interstitial H in a-InGaZnO4 at a reduced density of 4.75 g/cm³, 168-atom sample no. 1, Fermi level at the conduction band minimum, against ½H2 by r2SCAN (remark: a learned potential made the glass; not checked against measurements) -> formation energy E^f[X^q] of the lowest-energy site, q = +1 -0.84 eV, defect formation energy at the lowest-energy site (q = -1, only the hydride counted for q = -1) 0.31 eV
CH2C(O)CHC(CH2)O adsorbed on the Ru(0001) surface precovered with 3.9 × 10^14 O atoms/cm², 1.02 nm² cell by optB88-vdW//rev-vdW-DF2 (remark: the same calculation in rev-vdW-DF2 missed its lab check on clean surfaces) -> E_form (ref. CH4(g), H2O(g), H2(g)) 4.06 eV, weakening of adsorption relative to the clean surface (positive if weaker) 0.44 eV
the gas-phase dissociative ionization e⁻ + AsH2(vinyl) → AsH(vinyl) + H⁺ + 2 e⁻ by r2SCAN-D4//ωB97X-D3(BJ) (remark: not checked against measurements) -> thermochemical threshold at 0 K 16.43 eV
the reaction CHC(O)O* + O* → CC(O)O* + OH* on Ir(211) by rev-vdW-DF2 (remark: this method missed its lab check) -> activation energy relative to the separately adsorbed reactants 1.69 eV
single gas-phase pair of neutral Fe and Ba atoms, lowest electronic state found, the interaction energy over the bare nuclei's repulsion by scalar-relativistic r2SCAN (remark: not checked against measurements) -> interatomic screening function at 1.3 Å separation 0.00207, interatomic screening function at 1.4 Å separation 0.00135, interatomic screening function at 1.5 Å separation 0.000852, interatomic screening function at 1.6 Å separation 0.000519, interatomic screening function at 1.8 Å separation 0.000109, interatomic screening function at 2 Å separation -4.48e-05
bond scission of adsorbed W(C2H4)Br that gives W(C2H4)* and Br* on tungsten (110) by harmonic transition-state theory on RPBE//rev-vdW-DF2 -> log10 of the forward rate coefficient in s⁻¹ at 200 °C 6.2, log10 of the forward rate coefficient in s⁻¹ at 300 °C 7.3, log10 of the forward rate coefficient in s⁻¹ at 400 °C 8.1, log10(k_rev/s⁻¹) at 300 °C, per site at unit coverages 11.1
gaseous P(OH), name: hydroxophosphorus by ωB97M-V//ωB97X-D3(BJ) -> P 3p character of the orbital vacated on vertical ionization 82 %, O 2p character of the orbital vacated on vertical ionization 16 %, r.m.s. radius of the orbital that loses an electron on vertical ionisation 1.5 angstrom
Cl-terminated Si0.5Ge0.5(100)-(2×1) surface with one Cl per dimer atom, etch step (*Ge)2GeCl2 + Cl2(g) → (*Ge)GeCl3 + *GeCl (Cl2 breaking the Ge-Ge back bond; once the site has reacted with 1 Cl2), at a site where one Ge atom starts bonded to Cl at 2.14, Cl at 2.25, Ge at 2.43, Ge at 2.53 Å, 1.22 nm² cell by RPBE//r2SCAN+rVV10 (remark: r2SCAN+rVV10 missed its lab check on barriers; a lower path may exist; includes the strain of a crowded layer; one random arrangement of the alloy) -> Ea from the adsorbed state 1.00 eV, transition-state energy vs. reactants at infinite separation 1.11 eV, Ea,rev 2.39 eV, overall activation energy, taken as the largest climb from any state to a later one 1.11 eV
monoclinic hafnium(IV) oxide in P21/c, substitutional As on the O site (As_O), charge +1, on the O site with 3 Hf at 2.04 to 2.14 Å, atom: O with 1 As at 1.98 Å and 3 Hf at 2.09 to 2.21 Å, 2.0 Å from the defect by HSE06 ΔSCF on r2SCAN geometries (remark: such values missed their lab check) -> O 1s core-level shift relative to the same site in the perfect crystal 0.96 eV, ΔEB(O 1s) relative to the perfect-crystal O site average 0.70 eV
gallium mononitride (GaN), substitutional Re on the Ga site (Re_Ga), net spin 1 μB at charge +3 and 2 μB at charge +2 by HSE06 + one-dimensional multiphonon theory (remark: other routes probably dominate; the repulsion is overstated; such values missed their lab check badly, and real capture can be far faster) -> σp(T = 300 K) for direct multiphonon capture of a hole at a defect of charge +2 1.7e-22 cm², σp(T = 150 K) for direct multiphonon capture of a hole at a defect of charge +2 1e-23 cm², σp(T = 450 K) for direct multiphonon capture of a hole at a defect of charge +2 5.7e-22 cm², hole trapping coefficient at room temperature via direct multiphonon emission, trap charge state +2 prior to capture 1.7e-15 cm³/s, Ea(σp) near 300 K, q = +2 before capture 0.09 eV
amorphous In-Ga-Zn oxide (In:Ga:Zn = 2:1:2), O atom (bonded to 2 In and 1 Ga; to 2 In, 1 Ga and 1 Zn without the defect; 1.70 Å from the defect) at interstitial H (charge +1; as a hydroxyl; nearest metals Ga at 2.3 Å, Ga at 2.5 Å, Zn at 2.7 Å, Ga at 3.3 Å and In at 3.3 Å) by r2SCAN (remark: such values missed their lab check; a learned potential made the glass; includes a lasting rearrangement of the glass) -> nuclear quadrupole coupling constant C_Q of ¹⁷O -2.66 MHz, quadrupole asymmetry parameter η 0.18
O vacancy with one H inside, in amorphous GaZnO (cation ratio Ga:Zn = 1:2), charge -1, with H bonded to Ga at 1.54 Å, and 2.68 Å from the nearest O by r2SCAN (remark: a learned potential made the glass; this method's wavenumbers just missed their lab check) -> ω_max of H (harmonic) 2015 cm⁻¹, Bader net charge on hydrogen -0.42 e
single gas-phase pair of neutral S and Ca atoms, lowest electronic state found, relative to the separate atoms by scalar-relativistic Hartree-Fock (remark: not checked against measurements) -> interatomic potential at 1 Å 86.22 eV, interatomic potential at 1.1 Å 56.65 eV, interatomic potential at 1.2 Å 38.53 eV, interatomic potential at 1.3 Å 26.59 eV, interatomic potential at 1.4 Å 18.65 eV, interatomic potential at 1.5 Å 13.09 eV
gaseous Ag(MeCp), name: (methylcyclopentadienyl)silver by B2GP-PLYP-D3(BJ)//ωB97X-D3(BJ) (remark: not checked against measurements) -> vertical IP 7.33 eV, IP_ad (cation rearranges during geometry optimization) 6.95 eV, vertical electron affinity 1.06 eV, adiabatic electron affinity 1.22 eV, negative-ion vertical detachment energy 1.45 eV
rutile titanium(IV) oxide, substitutional Fe on the Ti site (Fe_Ti), charge -2, spin 2, about D2h symmetry, nucleus: O with 2 Ti at 1.86 Å and 1 Fe at 2.10 Å, 2.1 Å from the atom with the most spin, mean of 4 alike by PBEsol on HSE06 geometries -> isotropic ¹⁷O hyperfine constant A_iso -9.01 MHz, axial component of the ¹⁷O hyperfine tensor, (A∥ − A_iso)/2 -1.60 MHz, ¹⁷O nuclear quadrupole coupling e²Qq/h 0.95 MHz, Voronoi spin population of the atom 0.054 electrons
gaseous MoSCl4⁺, doublet, rearranged, cation of: tetrachlorosulfidomolybdenum by ωB97X-D3(BJ) -> Hirshfeld charge of the molybdenum atom 0.68 e, Hirshfeld charge of the sulfur atom 0.14 e, minimum Hirshfeld charge on a single Cl atom 0.02 e, most positive Hirshfeld charge on a single Cl atom 0.12 e, Hirshfeld spin on Mo 0.77, Hirshfeld spin on S -0.04
gaseous Pt(OH)2, name: dihydroxoplatinum by CCSD(T)//ωB97X-D3(BJ) (remark: not checked against measurements; a ground state's spin is unsure) -> vertical IP 9.72 eV, adiabatic IE 9.53 eV, vertical electron affinity 2.35 eV, adiabatic electron affinity 2.62 eV
AbA-BcB-CbC-BaB-stacked 4-layer WSe2, sites lettered from the bottom, anions in capitals by rev-vdW-DF2 (remark: not checked against measurements) -> cell parameter a (kept at the isolated-layer value) 3.299 angstrom, binding energy per pair of adjacent layers 22.65 meV/Å², electrostatic potential jump from the vacuum below to the vacuum above -106.7 mV, out-of-plane 2D polarization (positive upward) -0.945 pC/m
lithium aluminide (LiAl) in Fd-3m, missing Al atom (v_Al) by r2SCAN (remark: not checked against measurements; its lowest form is Li vacancy plus Li on Al's site) -> binding energy of the complex (isolated defects minus complex) for Li vacancy and Li on Al's site -0.11 eV
an extra Na atom in hydrogenated amorphous carbon (a-C:H) with 36% H, charge +1, mean over cells' lowest sites by r2SCAN (remark: the glass is a bond-switching model) -> Bader partial charge of sodium 0.88 e, total magnetization 0 Bohr magnetons
α-moly disilicide, substitutional Al on the Mo site (Al_Mo) by RPBE (remark: not checked against measurements) -> relaxation volume 3.9 Å3, slope of the defect formation energy versus biaxial strain in the (001) plane (tensile positive) -120 meV/%, ∂E_form/∂ε for [100] uniaxial loading with free lateral relaxation, tensile strain positive -45 meV/%
substitutional H on one Si site 4.6 Å below the Si-terminated NiSi2(111) surface, H sits at the side of the vacancy, whose formation is included by BEEF-vdW on rescaled rev-vdW-DF2 geometries (remark: the same calculation in rev-vdW-DF2 missed its lab check on pure metals) -> substitution energy (H taken from gaseous ½ H2, Si returned to solid Si) 1.17 eV
single Ru adatom on a MoS2 monolayer, unreacted with the surface by rev-vdW-DF2 (remark: the same calculation in r2SCAN+rVV10 missed its lab check) -> energy released on adsorbing a free atom from vacuum (positive if exothermic) 3.19 eV
OH/H-terminated Ge(100)-(2×1) (one of each per dimer, all OH on the same side of the dimer row), band of the Hf-O stretch of O bonded to Ge and Hf (mixed with the Ge-O stretch of O bonded to Ge and Hf; one mode per cell) at the reacting site after the step O-H* + HfCl4 → O-HfCl3* + HCl, 1.3 nm² cell by rev-vdW-DF2 (remark: the product may have lower forms) -> band position (harmonic approximation) 761 cm⁻¹
initially bare β-Si3N4(10-10), after replacing 2 N by 3 O at 6.0 places per nm², 1.32 nm² cell by r2SCAN+rVV10 (remark: the slab may be too thin) -> mean atoms-in-molecules (AIM) charge on added O attached to 2 Si and sitting more than 0.6 Å below the highest of them -1.69 e, average O-Si bond length for added O bonded to 2 Si (at least one of them more than 0.6 Å above the O) 1.623 angstrom
CH2NH adsorbed on Mo(110) by rev-vdW-DF2 -> ΔZPE of adsorption 0.01 eV, net Bader charge of the adsorbate -0.88 e, ΔΦ (after minus before adsorption) at one adsorbate per 1.12 nm² -0.46 eV, harmonic ν_max of the adsorbate 3361 cm⁻¹
amorphous Al2O3 bearing 7.2 OH groups per square nanometer, C atom (bonded to H, 2 C and Mg; one of 2 alike) of intact adsorbed MgCp2, coverage 0.90 per nm² by r2SCAN ΔSCF on r2SCAN+rVV10 geometries (remark: its lab check passed, but had no case like this; one small patch, and a learned potential made the glass; the surface is metastable, as it has a lower form; partly dissociated, with a bond stretched by over 18%; a bond of the surface opens) -> C 1s core-level binding energy (CLBE, from the surface's pre-adsorption vacuum level, aligned to one measured peak) 287.91 eV
amorphous In-Ga-Zn oxide (In:Ga:Zn = 4:1:1), O atom (bonded to 3 In and 1 Ga; 3.82 Å from the defect) at an O vacancy (charge +2; the missing O was bonded to 3 In and 1 Zn; nearest metals In at 2.4 Å, In at 2.4 Å, In at 2.5 Å, Zn at 2.5 Å and Zn at 3.2 Å) by r2SCAN (remark: such values missed their lab check; a learned potential made the glass) -> nuclear quadrupole coupling constant C_Q of ¹⁷O 2.24 MHz, quadrupole asymmetry parameter η 0.20
gas-phase reaction BiH2(NHMe) → BiH + MeNH2 by CCSD(T)//PBE0-D3(BJ) (remark: not checked against measurements; the products need a change of spin) -> ΔH‡ (298 K), one step 142.4 kJ mol⁻¹
single gas-phase pair of neutral Sr and In atoms, lowest electronic state found, head-on collision, by centre-of-mass energy by scalar-relativistic PBE0 (remark: not checked against measurements) -> minimum internuclear distance at a collision energy of 1000 eV 0.688 angstrom, minimum internuclear distance at a collision energy of 3000 eV 0.4833 angstrom
rutile TiO2 with 3 Sn for Ti in 8 formula units, one quasi-random cell, stress-free, space group Imm2, the ideal rutile cell's axes a ≤ b by LDA (remark: not checked against measurements; functionals give different space groups; undoped rutile TiO2 comes out much too soft; includes local shifts around the defects) -> polar displacement parallel to a averaged over titanium sites 0.046 angstrom, avg. Ti polar shift ∥ b 0.046 angstrom, average polar displacement of Ti along c 0.000 angstrom
cubic ZnO (110) slab model (rock salt, Fm-3m, 7 cation layers, no substrate), bare by one-shot HSE06 on r2SCAN+rVV10 orbitals and geometries (remark: not checked against measurements; it may have no barrier to the lower form; only metastable; the k-mesh can miss a band edge) -> energy from the valence band maximum to the vacuum level (average of both surfaces) 6.17 eV, χ (mean of both faces) 4.58 eV, theoretical band gap (counting any surface states) 1.59 eV